Computed values

When the reaction O-H* + O-Fe(C5H5)* → (O)2Fe* + CpH (later ligand exchange; following O-H* + FeCp2 → O-Fe(C5H5)* + CpH; the grafted Fe is bonded to one O and one OH of the surface) on amorphous SiO<sub>2</sub> with 4.1×10¹⁴ OH/cm² (1.45 nm² surface cell) is calculated with ωB97M-V//r2SCAN+rVV10 (remark: not checked against measurements; may be largely strain; one patch of a glass that a learned potential made; the path was followed in a higher electronic state), the desorption energy E<sub>des</sub> (gaseous product) is 1.27 eV.